When a strontium-for-hafnium substitution ($\mathrm{Sr_{Hf}}$) in m-hafnium oxide (charge state -2) is calculated with DFT (r2SCAN) (remark: such values missed their lab check, which had only other elements; the frozen core may make Hf's shifts 10 to 20% too large), the initial-state Hf 4f binding-energy shift from the perfect crystal (one atom 3.3 Å from the defect's centre) is -0.60 eV, the initial-state Hf 4f binding-energy shift from the perfect crystal (one atom 3.4 Å from the defect's centre, the lower in value of 2 sorts there) is -0.53 eV, the initial-state Hf 4f binding-energy shift from the perfect crystal (one atom 3.4 Å from the defect's centre, the higher in value of 2 sorts there) is -0.38 eV, the initial-state Hf 4f binding-energy shift from the perfect crystal (one atom 3.5 Å from the defect's centre, the lower in value of 2 sorts there) is -0.53 eV and the initial-state Hf 4f binding-energy shift from the perfect crystal (mean over 3 atoms 3.5 Å from the defect's centre, the higher in value of 2 sorts there) is -0.41 eV.